Compound & System & Method & Remark & Result \\
\hline
CH$_3$C(O)CHC(CH$_2$)O on the (211) surface of rhodium & - & rev-vdW-DF2 & this method missed its lab check & formation energy (against CH4(g), H2O(g) and H2(g)) 3.94 eV \\
CHCO on the (111) surface of molybdenum & - & r2SCAN+rVV10//rev-vdW-DF2 & the same calculation in rev-vdW-DF2 missed its lab check & formation energy (against CH4(g), H2O(g) and H2(g)) 1.20 eV \\
NH$_2$NH adsorbed on the Ru(0001) surface precovered with 11.8 × 10^14 O atoms/cm² & surface cell area 1.02 nm² & optB88-vdW//rev-vdW-DF2 & the same calculation in rev-vdW-DF2 missed its lab check on clean surfaces & formation energy (against NH3(g) and H2(g)) 0.70 eV; change in adsorption energy from the clean surface (positive if weaker) 0.62 eV \\
AlH(CH3) adsorbed on Al-terminated θ-CuAl2(001) precovered with 2.2 acac per nm² & 1.83 nm² cell, acac: acetylacetonate & RPBE//rev-vdW-DF2 & the same calculation in rev-vdW-DF2 missed its lab check on clean surfaces; the surface itself rearranges; the layer has a lower arrangement that the search missed & formation energy (against Al(s) and CH4(g)) 0.72 eV \\
atomic Cu adsorbed on Cu(111) & - & r2SCAN+rVV10//rev-vdW-DF2 & the same calculation in rev-vdW-DF2 missed its lab check & formation energy (against Cu(s)) 0.97 eV \\
oxygen vacancy, amorphous InGaZnO$_4$, 270 K/ps cooling & mean over sites, E$_F$ = E$_{CBM}$, vs. ½O$_2$ & HSE06 (relaxed in HSE06) & a learned potential made the glass; not checked against measurements; some of its traps are shallow in r2SCAN, and may ionise in a larger cell & formation energy (charge 0) 3.46 eV \\
SiH$_3$ adsorbed on a NiSi(111) surface terminated by nickel and silicon and already carrying 1.3 cyclopentadienyl ligands per square nanometer & surface cell area 1.54 nm² & r2SCAN+rVV10//rev-vdW-DF2 & the same calculation in rev-vdW-DF2 missed its lab check on clean surfaces & formation energy (against SiH4(g) and H2(g)) -0.98 eV \\
Al(iPr-amd)(CH3) adsorbed on Co(0001) & iPr-amd: N,N'-diisopropylacetamidinate & r2SCAN+rVV10//rev-vdW-DF2 & the same calculation in rev-vdW-DF2 missed its lab check & formation energy (against Al(s), CH4(g), NH3(g) and H2(g)) 5.31 eV \\
H_i near the amorphous SiO$_2$/amorphous InGaZnO$_4$ interface, model 2 & 1.5 Å into the amorphous SiO2 from interface 1, bonded to 1 O at charge +1, bonded to 1 O at charge -1, Fermi level at the VBM of amorphous InGaZnO4, against H2 molecules & DFT-r2SCAN & one site in one model; the H stays a proton, with its electrons on the stack's own atoms; not checked against measurements & formation energy (charge 0) 0.85 eV \\
Mo(N(CH3)2)2 adsorbed on Si-terminated Mo3Si(110) & - & optB88-vdW//rev-vdW-DF2 & the same calculation in rev-vdW-DF2 missed its lab check & formation energy (against Mo(s), CH4(g), NH3(g) and H2(g)) 2.22 eV \\
F_O defect in a-In-Ga-Zn-O with a cation ratio of In:Ga:Zn = 1:3:2 & O site with Ga–O = 1.89 Å and Zn–O = 1.99, 1.99, 2.00 Å before defect formation, E$_F$ = E$_{CBM}$, chemical potentials from ½F$_2$ and ½O$_2$ & HSE06 (relaxed in HSE06) & a learned potential made the glass; not checked against measurements; one site in one model & formation energy (charge +1) -0.48 eV \\
an O vacancy near the interface of SiO2 on Si3N4 & 4.1 Å into the amorphous SiO2 from interface 2, at a site bonded to 2 Si, Fermi level at the VBM of amorphous Si3N4, against O2 molecules & DFT-r2SCAN & one site in one model; includes a wider rearrangement of the stack; not converged with the cell's size; not checked against measurements & formation energy (charge -2) 10.55 eV \\
SiIOC(CH3)(CHC(CH3)(O)) adsorbed on Co/Si-terminated CoSi2(110) & - & r2SCAN+rVV10//rev-vdW-DF2 & the same calculation in rev-vdW-DF2 missed its lab check & formation energy (against CH4(g), H2O(g), SiH4(g), HI(g) and H2(g)) 2.23 eV \\
Al(CH$_3$)Br adsorbed on the Al-terminated Al$_3$Ta(110) surface & - & rev-vdW-DF2 & this method missed its lab check & formation energy (against Al(s), HBr(g), CH4(g) and H2(g)) -1.50 eV \\
F_O defect in a-In-Ga-O (In/Ga = 1/2) & O site originally coordinated by Ga (1.84 Å) and two In (2.11, 2.19 Å), E$_F$ at the CBM, referenced to ½F$_2$ and ½O$_2$ & DD-PBE0 & a learned potential made the glass; not checked against measurements; one site in one model & formation energy (charge +1) 0.10 eV; formation energy (charge -1) -0.26 eV \\
an O vacancy holding one H in amorphous In-Zn oxide (In:Zn = 1:2) & mean over 6 sites with 2 In + 2 Zn around the site, Fermi level at the conduction band minimum, against ½O2 and ½H2 & DFT-HSE06 & a learned potential made the glass; not checked against measurements & formation energy (charge +1) 2.75 eV \\
N_O defect in a-In-Zn-O (In/Zn = 2/1) & on a threefold O site with In neighbors at 2.05, 2.11 and 2.13 Å in the pristine host, Fermi energy at the conduction band edge, with respect to ½N$_2$ and ½O$_2$ & HISS & a learned potential made the glass; not checked against measurements, and a related check on crystals missed; one site in one model & formation energy (charge +1) 5.92 eV; formation energy (charge -1) 3.95 eV \\
S vacancy near the interface of amorphous SiO$_2$ on monolayer MoS$_2$ & 1.5 Å into the monolayer MoS2 from interface 2, at a site bonded to 3 Mo, Fermi level at the VBM of monolayer MoS2, against orthorhombic S8 & r2SCAN+rVV10 & one site in one model; a nearby site is lower; the defect moves or rebonds away from this site; not converged with the cell's size; a broken-symmetry spin state; not checked against measurements & formation energy (charge -1) 4.41 eV \\
N_O defect in a-Ga-Zn-O (Ga/Zn = 5/1) & on a threefold O site with Ga neighbors at 1.82, 1.84 and 1.95 Å in the pristine host, Fermi energy at the conduction band edge, with respect to ½N$_2$ and ½O$_2$ & DFT-HSE06 & a learned potential made the glass; not checked against measurements, and a related check on crystals missed; one site in one model; may include the glass's own relaxation & formation energy (charge -1) 3.37 eV \\
Si-terminated PtSi(011) slab (axes b < a < c) carrying adsorbed Pt(CH$_2$CHCH$_2$) & - & RPBE//rev-vdW-DF2 & the same calculation in rev-vdW-DF2 missed its lab check & formation energy (against Pt(s), CH4(g) and H2(g)) 2.69 eV \\
near-interfacial V_O in an amorphous Al$_2$O$_3$/In$_3$GaZn$_2$O$_8$ bilayer, both layers amorphous & at a depth of 3.2 Å in amorphous Al$_2$O$_3$ from interface 2, 3-fold coordinated by Al, E$_F$ = E$_{VBM}$ of a-In$_3$GaZn$_2$O$_8$, relative to molecular O$_2$ & DFT-HSE06 & one site in one model; not checked against measurements & formation energy (charge +1) 3.55 eV; formation energy (charge 0) 6.32 eV \\
SiClI2 adsorbed on Si-terminated hexagonal MoSi2(10-11) & - & r2SCAN+rVV10//rev-vdW-DF2 & the same calculation in rev-vdW-DF2 missed its lab check; the surface itself rearranges; some starts fell apart, so it may be short-lived & formation energy (against HCl(g), SiH4(g), HI(g) and H2(g)) -3.51 eV \\
N on O's site in amorphous In-Ga-Zn oxide (In:Ga:Zn = 10:1:1) & at an O site originally bonded to In at 2.11 Å, In at 2.18 Å, In at 2.20 Å, In at 2.44 Å, Fermi level at the conduction band minimum, against ½N2 and ½O2 & HISS & a learned potential made the glass; not checked against measurements, and a related check on crystals missed; one site in one model & formation energy (charge +1) 5.04 eV; formation energy (charge -1) 4.05 eV \\
F_O defect in a-In-Ga-Zn-O with a cation ratio of In:Ga:Zn = 4:2:3 & oxygen position formerly bound to four indium atoms at 2.09, 2.19, 2.24 and 2.28 Å, Fermi level at the bottom of the conduction band, relative to half a molecule each of F$_2$ and O$_2$ & HISS & a learned potential made the glass; not checked against measurements; one site in one model & formation energy (charge +1) -1.25 eV; formation energy (charge -1) -0.59 eV \\
SiN(CH$_3$)$_2$ adsorbed on the Si-terminated NbSi$_2$(10$\bar{1}$2) surface & - & rev-vdW-DF2 & this method missed its lab check & formation energy (against CH4(g), NH3(g), SiH4(g) and H2(g)) 0.38 eV \\
near-interfacial V_O in an amorphous HfO$_2$/InGaZnO$_4$ bilayer, both layers amorphous & at a depth of 1.8 Å in amorphous HfO$_2$ from interface 1, 3-fold coordinated by Hf, E$_F$ = E$_{VBM}$ of a-InGaZnO$_4$, relative to molecular O$_2$ & HISS & one site in one model; a charge may be bound only by the small cell; not checked against measurements & formation energy (charge 0) 6.43 eV \\
near-interfacial V_O in an amorphous HfO$_2$/In$_2$O$_3$ bilayer, both layers amorphous & distance to interface 1 = 1.3 Å, in a-In$_2$O$_3$, neighbors 1 × Hf, 3 × In, E$_F$ − E$_{VBM}$(a-In$_2$O$_3$) = 0, μ from the O$_2$ molecule & HISS & one site in one model; not converged with the cell's size; not checked against measurements & formation energy (charge 0) 4.11 eV \\
Sc(CH$_3$NC(CH$_3$)NCH$_2$) on the Al/Sc-terminated Al$_3$Sc(111) surface & - & RPBE//rev-vdW-DF2 & the same calculation in rev-vdW-DF2 missed its lab check & formation energy (against Sc(s), CH4(g), NH3(g) and H2(g)) 4.46 eV \\
CCHCH(O)CH$_2$CC on the (110) surface of tungsten & - & r2SCAN+rVV10//rev-vdW-DF2 & the same calculation in rev-vdW-DF2 missed its lab check & formation energy (against CH4(g), H2O(g) and H2(g)) 3.60 eV \\
an O vacancy near the interface of orthorhombic Hf0.5Zr0.5O2(100) on amorphous SiO2 & 3.0 Å into the orthorhombic Hf0.5Zr0.5O2 from interface 2, at a site bonded to 2 Hf + 1 Zr, Fermi level at the VBM of orthorhombic Hf0.5Zr0.5O2, against O2 molecules & DFT-r2SCAN & one site in one model; not checked against measurements & formation energy (charge +2) -0.83 eV; formation energy (charge +1) 2.59 eV \\
Cp adsorbed on Si-terminated TiSi(210) (axes b < c < a) & - & r2SCAN+rVV10//rev-vdW-DF2 & the same calculation in rev-vdW-DF2 missed its lab check & formation energy (against CH4(g) and H2(g)) 5.38 eV \\
N_O defect in a-In-Ga-Zn-O with a cation ratio of In:Ga:Zn = 2:3:1 & O site, host distances d(O–Ga) = 1.88, 2.02 Å, d(O–Zn) = 2.12 Å, d(O–In) = 2.22 Å, E$_F$ = E$_{CBM}$, μ = ½E(N$_2$) and ½E(O$_2$) & DFT-HSE06 & a learned potential made the glass; not checked against measurements, and a related check on crystals missed; one site in one model & formation energy (charge +1) 6.20 eV; formation energy (charge -1) 3.55 eV \\